{"compound": "zinc-blende silicon carbide", "system": "Zn interstitial, charge state +2, free-carrier scattering neglected, defect concentration 1 × 10²⁰ cm⁻³", "method": "HSE06 (partly with r²SCAN force constants) + T-matrix and Boltzmann transport", "remark": "the same calculation in r2SCAN missed its lab check on dopants that give free carriers; the defect's scattering is probably a little low; may not be converged in the phonon mesh", "lattice thermal conductivity at 300 K (with only the defect's force-constant change, as if it had no mass) [W/(m K)]": 310}
{"compound": "amorphous mixed oxide of indium, gallium and zinc in the atomic proportions 1:4:1", "system": "Ga atom (bonded to 4 O; 3.37 Å from the defect) at interstitial H (charge +1; as a hydroxyl; nearest metals Ga at 2.5 Å, In at 2.7 Å, Ga at 2.8 Å, In at 3.1 Å and Ga at 3.2 Å)", "method": "HSE06 on r²SCAN geometries", "remark": "such values missed their lab check; a learned potential made the glass", "quadrupole coupling C_Q of ⁷¹Ga [MHz]": 12.3}
{"compound": "amorphous mixed oxide of indium, gallium and zinc in the atomic proportions 2:2:1", "system": "O atom (of those within 4 Å) whose 1s level changes most at interstitial H (charge -1)", "method": "r²SCAN ΔSCF", "remark": "not checked against measurements; a learned potential made the glass; without the cell's charged background, about 0.2 eV higher per unit of positive charge; some sites aren't minima in HSE06; some sites include a lasting rearrangement of the glass; most sites probably have a lower form", "core-level O 1s binding-energy shift (relative to its element's mean in the defect-free film, mean over the 3 sites where it's bonded to 4 In) [eV]": -0.70, "core-level O 1s binding-energy shift (relative to its element's mean in the defect-free film, mean over the 3 sites where it's bonded to 1 In and 2 Ga) [eV]": -0.20, "core-level O 1s binding-energy shift (relative to its element's mean in the defect-free film, mean over the 4 sites where it's bonded to 1 In, 1 Ga and 1 Zn) [eV]": -0.43}
{"compound": "pristine ruthenium (0001) substrate", "system": "C atom (in C3NiO3; bonded to O and Ni) of the adsorbed product of the step Ni(CO)4 → Ni(CO)3* + CO*, surface coverage 0.99 nm⁻²", "method": "RPBE ΔSCF on r²SCAN+rVV10 geometries", "remark": "not checked against measurements; the product may have lower forms", "core-level C 1s binding-energy shift (relative to C bonded to O and Ni in gaseous Ni(CO)4, after adding the adsorbate-free surface's work function) [eV]": -3.18}
{"compound": "amorphous mixed oxide of indium, gallium and zinc in the atomic proportions 5:1:6", "system": "Zn atom (bonded to 4 O at 2.01 to 2.08 Å), quenched sample no. 2, free of defects", "method": "HSE06 on r²SCAN geometries", "remark": "such values missed their lab check; a learned potential made the glass", "quadrupole coupling C_Q of ⁶⁷Zn [MHz]": 21.8}
{"compound": "N vacancy close to the interface between SiO2 and the underlying Si3N4", "system": "5.0 Å deep in the a-Si3N4 layer measured from interface 2, bonded to 3 Si", "method": "HSE06 hybrid DFT", "remark": "one site in one model", "net spin moment (charge state +1) [μB]": 0.00, "shortest distance across the vacancy, Si-Si (charge state +1) [Å]": 2.42}
{"compound": "SiO2(101) (α-cristobalite, single SiOH: 4.9 nm⁻²)", "system": "C atom (in C9H23HfN2O; bonded to 3 H and N; 3.0 Å above the adsorbate-free surface's top heavy atom) of the adsorbed product of the step O-Hf(NEtMe)3* + iPrOH → O-Hf(NEtMe)2(OiPr)* + HNEtMe (earlier: Hf(NEtMe)4 binds at O-H and loses NEtMe as HNEtMe), surface coverage 0.61 nm⁻²", "method": "r²SCAN+rVV10", "remark": "the product may have lower forms", "shortest bond length C-H [Å]": 1.09, "longest bond length C-H [Å]": 1.10, "bond length C-N [Å]": 1.45}
{"compound": "SrTiO3 (perovskite, 8 f.u. cell, 2 Sn in place of Ti)", "system": "unstressed Cc phase, one quasi-random configuration, a ≤ b ≤ c in the pseudocubic frame", "method": "GGA-PBEsol", "remark": "not checked against measurements", "lattice constant a [Å]": 3.928, "lattice constant b [Å]": 3.932, "lattice constant c [Å]": 3.932, "volume per formula unit [Å³]": 60.73, "mean bond angle at the anions that join octahedra [degrees]": 166.8, "largest deviation of a cell angle from 90° [degrees]": 0.3}
{"compound": "silicon", "system": "Nb interstitial, most favourable atomic arrangement for each defect charge", "method": "r2SCAN meta-GGA", "remark": "the spin is unsure", "transition level above valence band (+1/0) [eV]": 0.32, "pressure coefficient of the transition level's height above the valence band (+1/0) [meV/GPa]": -15, "pressure coefficient of the transition level's depth below the conduction band (+1/0) [meV/GPa]": -2, "lab value": "Si (Fd-3m): defect level above the valence band 0.62 eV (for Nb, donor, interstitial)"}
{"compound": "Si nitride Si-N bond cleavage by NH2O⁻ (Si(NH2)3-NHSiH3 cluster, aqueous phase)", "system": "3 extra explicit H2O, [etchant] = 1 M, associative pathway", "method": "ωB97M-V/C-PCM//B3LYP-D4", "remark": "this method missed its lab check; in ωB97M-V/SMD it lies below a neighboring minimum, so is no barrier from that side", "Gibbs energy of the third transition state relative to the separated reactants (Si-N breaks, 25 °C) [kJ/mol]": 50.6}
{"compound": "monoclinic hafnium oxide", "space_group": "P21/c", "system": "O-site vacancy, O site surrounded by 3 Hf atoms averaging 2.08 Å away, m_tot(q = +1) = 1 μB, m_tot(q = 0) = 0 μB, q = 0 not in its ground-state configuration", "method": "r²SCAN + one-dimensional multiphonon theory with HSE06 coupling", "remark": "other routes probably dominate; such values missed their lab check badly, and real capture can be far faster", "direct multiphonon capture cross-section at 300 K (electron capture at charge +1) [cm²]": 3.5e-16}
{"compound": "gas-phase dissociative electron attachment e⁻ + SnH2Me2 → SnH2Me + CH3⁻", "method": "PBE0-D3(BJ)//ωB97X-D3(BJ)", "remark": "not checked against measurements", "thermochemical threshold energy at 0 K [eV]": 2.94}
{"compound": "Cu2O(100) with 5.6 bridging OH/nm² (model of native copper oxide)", "system": "reaction O-H* + HfCl4 → O-HfCl3* + HCl at a full inhibitor layer of aniline (bound by aniline + OH* → C6H6N* + H2O; 4.2 per nm²), less one molecule per cell,, 1.43 nm² supercell, gas pressure 10 Pa", "method": "transition-state theory on HSE06-D3(BJ)//r²SCAN+rVV10", "remark": "not checked against measurements; with estimated vibrations", "Arrhenius activation energy of the reaction from the adsorbed state (250 °C) [eV]": 0.82, "log10 of the rate constant of the reaction from the adsorbed state in s⁻¹ (250 °C)": 5.3, "log10 of the reverse rate constant in s⁻¹ (250 °C)": 11.7, "log10 of the reaction probability per collision (250 °C)": 0.0}
{"compound": "cristobalite-like germanium diselenide", "space_group": "I-42d", "system": "H atom occupying a Se lattice site", "method": "DD-RSH-CAM", "remark": "a charge may not be stable; this method missed its lab check on levels", "zero phonon line (electron capture at charge 0) [eV]": 1.65, "relaxation energy (electron capture at charge 0) [eV]": 0.60, "mean phonon energy (electron capture at charge 0) [meV]": 20, "lower bound on the Huang Rhys factor (electron capture at charge 0)": 30.4, "classical barrier to nonradiative capture (electron capture at charge 0) [eV]": 0.46, "emission peak if radiative (electron capture at charge 0) [eV]": 1.05}
{"compound": "low-density a-InGaZnO4 (ρ = 4.75 g/cm³)", "system": "O atom (bonded to 2 In and 1 Zn; 3.48 Å from the defect) at interstitial H (charge +1; as a hydroxyl; nearest metals Zn at 2.6 Å, Zn at 2.6 Å and In at 3.1 Å)", "method": "r2SCAN meta-GGA", "remark": "not checked against measurements; a learned potential made the glass; without the cell's charged background, about 0.2 eV higher per unit of positive charge; with the core hole its sign may differ", "initial-state O 1s binding-energy shift (relative to its element's mean in the defect-free film) [eV]": 0.15, "initial-state O 1s binding-energy shift (relative to the same atom without the defect) [eV]": 0.09}
{"compound": "RuCp2 adsorbed on bare α-Al2O3(0001)", "system": "non-dissociative adsorption, θ = 0.73 nm⁻²", "method": "RPBE-D3//r²SCAN+rVV10", "remark": "not checked against measurements", "adsorption energy (negative if bound) [eV]": -1.41}
{"compound": "the reaction SiF2N(CH3)2* → N(CH3)2* + SiF2* on Si-terminated tetragonal WSi2(112)", "method": "r²SCAN+rVV10//rev-vdW-DF2", "remark": "the same calculation in rev-vdW-DF2 missed its lab check", "activation barrier from the adsorbed reactant [eV]": 0.83}
{"compound": "wurtzite Al0.67Sc0.33N co-doped with Be on 8.33% of cation sites and O on 8.33% of anion sites", "system": "no applied stress, one SQS realization with cell contents Al28Sc16Be4N44O4, uniformly poled (one domain)", "method": "DFT-LDA", "remark": "the same calculation in r2SCAN+rVV10 missed its lab check; uncertain, as one strain is very soft; functionals disagree widely", "piezoelectric constant d33 [pm/V]": 45.0}
{"compound": "tetragonal P42/nmc phase of ZrO2 with Al (3.12% of cation sites) and Ga (3.12% of cation sites), charge-balanced by vacancies on 1.56% of the O sublattice", "system": "0 GPa, Zr30AlGaO63 quasirandom supercell, single configuration", "method": "HSE06 hybrid DFT", "remark": "not checked against measurements", "shortest edge of the pseudocubic cell [Å]": 5.063, "middle edge of the pseudocubic cell [Å]": 5.063, "longest edge of the pseudocubic cell [Å]": 5.199}
{"compound": "gaseous HfCpH⁺", "system": "doublet, cation of: (cyclopentadienyl)hydridohafnium", "method": "ωB97X-D3(BJ)", "shortest Hf-C distance (center to ligand) [Å]": 2.389, "longest Hf-C distance (center to ligand) [Å]": 2.442, "Hf-H distance (center to ligand) [Å]": 1.813, "Cp-Hf-H angle [degrees]": 105}
{"compound": "unsupported ultrathin film of rutile-phase SnO2 (P42/mnm) consisting of 6 cation planes parallel to (101)", "system": "HCl coverage of 1 per 27 Å² on each side", "method": "r²SCAN+rVV10", "remark": "not checked against measurements", "mean bond length of Cl bound to 1 cation (at the surface) [Å]": 2.41, "mean Bader charge of Cl bound to 1 cation (at the surface) [e]": -0.58, "mean bond length of O bound to 2 cations (at the surface) [Å]": 1.97, "mean Bader charge of O bound to 2 cations (at the surface) [e]": -1.22, "mean bond length of O bound to 3 cations (at the surface) [Å]": 2.09, "mean Bader charge of O bound to 3 cations (at the surface) [e]": -1.28}
{"compound": "gaseous Rh(OMe)2", "system": "name: dimethoxorhodium", "method": "ωB97X-D3(BJ)", "Hirshfeld charge on the Rh atom [e]": 0.38, "Hirshfeld charge on each methoxo ligand [e]": -0.19, "Hirshfeld spin population on the Rh atom": 0.77, "Hirshfeld spin population on each methoxo ligand": 0.12}
{"compound": "molybdenum phosphide", "space_group": "P-6m2", "system": "suspended 0.48 nm diameter [2-1-10]-oriented nanowire, 4 atoms/cell, cell formula Mo2P2, 300 K, I ∥ wire axis", "method": "r2SCAN meta-GGA", "remark": "not checked against measurements; another spin state competes", "ballistic conductance (Fermi level shifted by -0.2 eV) [G₀]": 2.08, "ballistic conductance (Fermi level shifted by -0.1 eV) [G₀]": 2.36, "ballistic conductance (Fermi level shifted by +0.1 eV) [G₀]": 2.00, "ballistic conductance (Fermi level shifted by +0.2 eV) [G₀]": 2.00}
{"compound": "NH adsorbate on the aluminum-terminated (001) face of θ-CuAl2", "method": "rev-vdW-DF2", "shortest bond from adsorbate N to surface Al [Å]": 1.93, "N-H bond length within the adsorbate [Å]": 1.03}
{"compound": "In4 Rh2 Zr5", "space_group": "Pbam", "system": "r2SCAN-relaxed structure, c < a < b", "method": "HSE06 + Boltzmann transport with a constant relaxation time", "remark": "the same calculation in r2SCAN missed its lab check on Hall coefficients for a constant mean free path; so anisotropic that a polycrystal's value can lie far from the mean", "ordinary weak-field Hall coefficient at 295 K (negative if electron-like) (field along a) [×10⁻¹⁰ m³/C]": -6.55, "ordinary weak-field Hall coefficient at 295 K (negative if electron-like) (field along b) [×10⁻¹⁰ m³/C]": -3.54, "ordinary weak-field Hall coefficient at 295 K (negative if electron-like) (field along c) [×10⁻¹⁰ m³/C]": -35.5, "ordinary weak-field Hall coefficient at 295 K (negative if electron-like) (averaged over directions) [×10⁻¹⁰ m³/C]": -15.2}
{"compound": "pair of neutral Be atoms in vacuum", "system": "head-on impact, CM-frame energies, lowest electronic state obtained", "method": "scalar-relativistic LDA", "remark": "not checked against measurements", "distance of closest approach (at 1000 eV) [Å]": 0.1265, "distance of closest approach (at 3000 eV) [Å]": 0.0567}
{"compound": "solid ZrF4", "space_group": "C2/c", "system": "etch reaction ZrF4(s) + HCOOH(g) → ZrF3(HCOO)(g) + HF(g)", "method": "rev-vdW-DF2//r²SCAN+rVV10", "remark": "only r2SCAN+rVV10 has a lab check's verdict", "overall reaction energy per atom removed [eV]": 2.18}
{"compound": "monoclinic (P21/c) Hf0.5Zr0.5O2 with Ti on 12.5% of the cation sites", "system": "clamped to the polar phase's (001) plane at +2% biaxial strain, in its own lowest orientation, one quasi-random Hf14Zr14Ti4O64 cell", "method": "r²SCAN+rVV10", "effective coordination number of O": 3.4, "mean bond length of O [Å]": 2.112}
{"compound": "tungsten", "space_group": "Im-3m", "system": "I interstitial, I2 partial pressure of 1 bar, provided no compound precipitates", "method": "r²SCAN+rVV10 on rescaled r²SCAN geometries", "remark": "not checked against measurements; the small cell strains the interstitial, raising its energy", "log10 of the solubility in I atoms per host atom (100 °C)": -203.0, "log10 of the solubility in I atoms per host atom (400 °C)": -114.5, "log10 of the solubility in I atoms per host atom (800 °C)": -73.4}
{"compound": "anatase TiO2 with 1 Sb for Ti and 1 N for O in 8 formula units", "system": "lowest arrangement found, stress-free, space group Cm, the ideal anatase cell's axes a ≤ b, single domain at 0 K and fixed strain", "method": "GGA-PBEsol", "remark": "the same calculation in r2SCAN+rVV10 missed its lab check", "permittivity between fields of ±1 MV/cm (along a)": 53.4, "polarization induced by 1 MV/cm (along a) [μC/cm²]": 4.64, "energy density stored at 1 MV/cm (along a) [J/cm³]": 2.29}
{"compound": "gaseous TaOBr", "system": "name: bromooxotantalum", "method": "B2GP-PLYP-D3(BJ)//ωB97X-D3(BJ)", "remark": "not checked against measurements; a ground state's spin is unsure", "vertical ionization energy [eV]": 7.95, "adiabatic ionization energy [eV]": 7.72, "vertical electron affinity [eV]": 1.75, "adiabatic electron affinity [eV]": 1.86}
{"compound": "SiH2Cl2 on fluorinated monoclinic ZrO2(-111) with 18.0 F/nm²", "system": "non-dissociative adsorption, θ = 0.75 nm⁻²", "method": "RPBE-D3//r²SCAN+rVV10", "remark": "not checked against measurements; the surface is metastable, as it has a lower form", "adsorption energy (negative if bound) [eV]": -0.34}